* C-doped cubic BN (F-43m) with 3.12% of the N sites substituted (2.7×10²¹ cm⁻³), periodic array of neutral dopants, at the undoped r2SCAN lattice, site symmetry -43m, no spin-orbit coupling: LAK on r²SCAN geometries (remark: not checked against measurements; another form is close in energy, and other methods may prefer it) shift of the valence band edge on doping (aligned at the host's cores) 0.368 eV, spectral weight kept by the valence band edge 85 %, share of the valence band edge on C 11 %, shift of the conduction band edge on doping (aligned at the host's cores) 0.114 eV, spectral weight kept by the conduction band edge 99 %, share of the conduction band edge on C 0.8 %
* anatase-phase TiO₂ (space group I41/amd) with 6.25% of the Ti atoms replaced by Ta (1.8×10²¹ cm⁻³), periodic array of neutral dopants, at the undoped r2SCAN lattice, no spin-orbit coupling: HSE06 on r²SCAN geometries (remark: not checked against measurements) shift of the valence band edge on doping (aligned at the host's cores) -0.134 eV, spectral weight kept by the valence band edge 99 %, share of the valence band edge on Ta 0.2 %, shift of the conduction band edge on doping (aligned at the host's cores) -0.141 eV, spectral weight kept by the conduction band edge 99 %, share of the conduction band edge on Ta 3.9 %
* P63mc GaN containing 1.2×10²¹ cm⁻³ of Bi_N substitutional defects (2.78% of N sites), periodic array of neutral dopants, at the undoped r2SCAN lattice, no spin-orbit coupling: LAK on r²SCAN geometries (remark: not checked against measurements) shift of the valence band edge on doping (aligned at the host's cores) -0.144 eV, spectral weight kept by the valence band edge 80 %, share of the valence band edge on Bi 0.9 %, shift of the conduction band edge on doping (aligned at the host's cores) 0.005 eV, spectral weight kept by the conduction band edge 92 %, share of the conduction band edge on Bi 0.9 %
* Ga-doped wurtzite CdSe (P6₃mc) with 6.25% of the Cd sites replaced by Ga (1.1×10²¹ cm⁻³), periodic array of neutral dopants, at the undoped r2SCAN+rVV10 lattice, no spin-orbit coupling: r²SCAN (remark: not checked against measurements) shift of the valence band edge on doping (aligned at the host's cores) -0.059 eV, spectral weight kept by the valence band edge 92 %, share of the valence band edge on Ga 0.2 %, shift of the conduction band edge on doping (aligned at the host's cores) -0.288 eV, spectral weight kept by the conduction band edge 84 %, share of the conduction band edge on Ga 13 %
* HfS₂ (P-3m1) with 2.08% Cl substitution for S (6.2×10²⁰ cm⁻³), bulk layered crystal, periodic array of neutral dopants, at the undoped r2SCAN+rVV10 lattice, no spin-orbit coupling: TASK on r²SCAN+rVV10 geometries (remark: not checked against measurements) shift of the valence band edge on doping (aligned at the host's cores) -0.062 eV, spectral weight kept by the valence band edge 97 %, share of the valence band edge on Cl 0.5 %, shift of the conduction band edge on doping (aligned at the host's cores) -0.037 eV, spectral weight kept by the conduction band edge 89 %, share of the conduction band edge on Cl 0.2 %
* Zn-site-doped InGaZnO₄ (R3m, Ti/(Ti + Zn) = 4 at.%, N_Ti = 4.9×10²⁰ cm⁻³), crystal with Ga and Zn in separate layers, periodic array of neutral dopants, at the undoped r2SCAN lattice, no spin-orbit coupling: LAK on r²SCAN geometries (remark: not checked against measurements) shift of the valence band edge on doping (aligned at the host's cores) -0.021 eV, spectral weight kept by the valence band edge 82 %, share of the valence band edge on Ti 0.1 %, shift of the conduction band edge on doping (aligned at the host's cores) -0.012 eV, spectral weight kept by the conduction band edge 99 %, share of the conduction band edge on Ti 0.2 %
* R3m InGaZnO₄ with 11.1% of the In atoms replaced by Mn (1.4×10²¹ cm⁻³), crystal with Ga and Zn in separate layers, periodic array of neutral dopants, at the undoped r2SCAN lattice, no spin-orbit coupling: r²SCAN (remark: not checked against measurements) shift of the valence band edge on doping (aligned at the host's cores) -0.001 eV, spectral weight kept by the valence band edge 97 %, share of the valence band edge on Mn 0.3 %, spin splitting of the valence band edge (minority minus majority) -0.002 eV, shift of the conduction band edge on doping (aligned at the host's cores) 0.088 eV, spectral weight kept by the conduction band edge 98 %
* GaSb (F-43m) with Pb on 3.12% of the Ga sites (5.5×10²⁰ cm⁻³), periodic array of neutral dopants, at the undoped r2SCAN+rVV10 lattice, no spin-orbit coupling: LAK on r²SCAN geometries (remark: not checked against measurements; its carriers are neither clearly free nor bound) shift of the valence band edge on doping (aligned at the host's cores) -0.006 eV, spectral weight kept by the valence band edge 99 %, share of the valence band edge on Pb 1.1 %, spin splitting of the valence band edge (minority minus majority) 0.007 eV, shift of the conduction band edge on doping (aligned at the host's cores) -0.069 eV, spectral weight kept by the conduction band edge 98 %
* P-doped Si₃Ge (P-4m2, 0.521% of Si sites substituted, 1.9×10²⁰ cm⁻³), ordered alloy, periodic array of neutral dopants, site beside 4 Si, at the undoped r2SCAN lattice, site symmetry -42m, no spin-orbit coupling: TASK on r²SCAN geometries (remark: not checked against measurements; another form is close in energy, and other methods may prefer it) shift of the valence band edge on doping (aligned at the host's cores) -0.011 eV, spectral weight kept by the valence band edge 98 %, share of the valence band edge on P 0.2 %, shift of the conduction band edge on doping (aligned at the host's cores) -0.025 eV, spectral weight kept by the conduction band edge 100 %, share of the conduction band edge on P 0.4 %
* GaAs (F-43m) at 6.25% Sc occupancy of the Ga site (1.4×10²¹ Sc atoms per cm³), periodic array of neutral dopants, at the undoped r2SCAN lattice, no spin-orbit coupling: TASK on r²SCAN geometries (remark: not checked against measurements) shift of the valence band edge on doping (aligned at the host's cores) -0.141 eV, spectral weight kept by the valence band edge 93 %, share of the valence band edge on Sc 6.8 %, shift of the conduction band edge on doping (aligned at the host's cores) 0.157 eV, spectral weight kept by the conduction band edge 86 %, share of the conduction band edge on Sc 0.2 %
* ZnSe (F-43m) at 6.25% In occupancy of the Zn site (1.4×10²¹ In atoms per cm³), periodic array of neutral dopants, at the undoped r2SCAN lattice, no spin-orbit coupling: TASK on r²SCAN geometries (remark: not checked against measurements; its carriers are neither clearly free nor bound) shift of the valence band edge on doping (aligned at the host's cores) 0.010 eV, spectral weight kept by the valence band edge 97 %, share of the valence band edge on In 0.7 %, spin splitting of the valence band edge (minority minus majority) 0.027 eV
* 2H-WSe₂ (P63/mmc) doped on the Se site to F/(F + Se) = 6.25% (2.0×10²¹ cm⁻³), bulk layered crystal, periodic array of neutral dopants, at the undoped r2SCAN+rVV10 lattice, site symmetry m, no spin-orbit coupling: HSE06 on r²SCAN+rVV10 geometries (remark: not checked against measurements; another form is close in energy, and other methods may prefer it) shift of the valence band edge on doping (aligned at the host's cores) -0.040 eV, spectral weight kept by the valence band edge 95 %, share of the valence band edge on F 0.5 %, spin splitting of the valence band edge (minority minus majority) 0.053 eV, shift of the conduction band edge on doping (aligned at the host's cores) 0.030 eV, spectral weight kept by the conduction band edge 66 %